DFT results

theta-aluminium oxide, hafnium–vacancy defect pair (Hf_Al–V_O), charge 0, spin 1/2, on the Al site with 6 O at a mean 1.93 Å and the O site with 3 Al at a mean 1.79 Å, about Cs symmetry, nucleus: Al with 4 O at 1.74 to 1.80 Å, 5.07 Å from the atom with the most spin, mean of 2 alike
functional: DD-PBE0 on HSE06 geometries
quadrupole coupling eQVzz/h of ²⁷Al: 5.38 MHz
net spin on the atom (in its Voronoi cell): 0.004 electrons

wurtzite aluminium nitride, tantalum substitutional on aluminum (Ta_Al), charge +1, spin 1/2, about Cs symmetry, nucleus: Al with 4 N at 1.86 to 1.93 Å, 2.99 Å from the atom with the most spin, mean of 2 alike
functional: DD-PBE0 on HSE06 geometries
quadrupole coupling eQVzz/h of ²⁷Al: 7.30 MHz
net spin on the atom (in its Voronoi cell): 0.009 electrons

cubic diamond (carbon), aluminum–boron defect pair (Al_C–B_C), charge -1, spin 1/2, about C3v symmetry, nucleus: Al with 3 C at 1.78 Å and 1 B at 1.86 Å, part of the defect, 1.86 Å from the atom with the most spin
functional: r²SCAN on HSE06 geometries
quadrupole coupling eQVzz/h of ²⁷Al: 14.5 MHz
net spin on the atom (in its Voronoi cell): 0.168 electrons